Simulation summary

| formula | system | theory | remark | result |
|---|---|---|---|---|
| amorphous Si3N4 with 4.3 NH2 and 4.3 NH per nm² | reaction N-H* + Si3H8 → N-SiH(SiH3)2* + H2, 1.16 nm² cell, gas at 10 Pa | transition-state theory on HSE06-D3(BJ)//r2SCAN+rVV10 | r2SCAN+rVV10 missed its lab check on sticking probabilities; a higher saddle may lie on the way; a lower path may exist; its edge-sharing tetrahedra may be unusually reactive; one patch of a glass that a learned potential made; the slab has a lower form; with estimated vibrations | decadic logarithm of the rate coefficient in s⁻¹ for reaction out of the adsorbed state at 250 °C -1.3 |
| a-Al$_{2}$O$_{3}$ slab with 7.2 surface OH per nm² | reaction MoO2Br2 → MoO2Br* + Br* at a full inhibitor layer of acetylacetone (enol) (bound by Hacac + OH* → C5H7O2* + H2O; 3.6 per nm²), less one molecule per cell,, 1.11 nm² periodic slab, gas held at 10 Pa | transition-state theory on optB88-vdW//r2SCAN+rVV10 | not checked against measurements; from a constrained structure, not a true saddle; one patch of a glass that a learned potential made; the slab has a lower form; with estimated vibrations | decadic logarithm of the rate coefficient in s⁻¹ for reaction out of the adsorbed state at 400 °C 4.8 |
| a-SiO$_{2}$ slab with 4.1 surface OH per nm² | reaction O-[C3H9Si]* + ZrCl4 → O-ZrCl3* + [C3H9Si]Cl at a full inhibitor layer of (dimethylamino)trimethylsilane (bound by SiMe3(NMe2) + H* → SiC3H9* + C2H7N; 2.8 per nm²), 1.45 nm² periodic slab, gas held at 10 Pa | transition-state theory on rev-vdW-DF2//r2SCAN+rVV10 | not checked against measurements; one patch of a glass that a learned potential made; the slab has a lower form; with estimated vibrations | decadic logarithm of the rate coefficient in s⁻¹ for reaction out of the adsorbed state at 250 °C -4.4 |
| bare W(110) surface | reaction MoCp2H2 → MoH(C5H5)2* + H* (MoCp2H2 = bis(cyclopentadienyl)dihydridomolybdenum) at a full inhibitor layer of aniline (bound by aniline → C6H6N* + ½ H2; 2.0 per nm²), 1.48 nm² periodic slab, gas held at 10 Pa | transition-state theory on optB88-vdW//r2SCAN+rVV10 | not checked against measurements; a spectator ligand has slipped on or left its metal; from a constrained structure, not a true saddle; with estimated vibrations | decadic logarithm of the rate coefficient in s⁻¹ for reaction out of the adsorbed state at 250 °C -0.5 |
| a-HfO$_{2}$ slab with 6.7 surface OH per nm² | reaction C3H9Si* + H2O → C3H10OSi + H* at a full inhibitor layer of (diethylamino)trimethylsilane (bound by SiMe3(NEt2) + H* → SiC3H9* + C4H11N; 2.5 per nm²), 1.19 nm² periodic slab, gas held at 10 Pa | transition-state theory on ωB97M-V//r2SCAN+rVV10 | r2SCAN+rVV10 missed its lab check on layers' densities and losses; one patch of a glass that a learned potential made; with estimated vibrations | decadic logarithm of the rate coefficient in s⁻¹ for reaction out of the adsorbed state at 250 °C -6.7 |
| bare Ru(0001) surface | reaction [C11H19O2]* + Hf(NMe2)4 → NMe2* + [C11H19O2]Hf(NMe2)3* (Hf(NMe2)4 = tetrakis(dimethylamido)hafnium) at a full inhibitor layer of 2,2,6,6-tetramethyl-3,5-heptanedione (enol) (bound by Hthd → C11H19O2* + ½ H2; 1.9 per nm²), 1.57 nm² periodic slab, gas held at 10 Pa | transition-state theory on optB88-vdW//r2SCAN+rVV10 | not checked against measurements; from a constrained structure, not a true saddle; with estimated vibrations | decadic logarithm of the rate coefficient in s⁻¹ for reaction out of the adsorbed state at 250 °C -24.6 |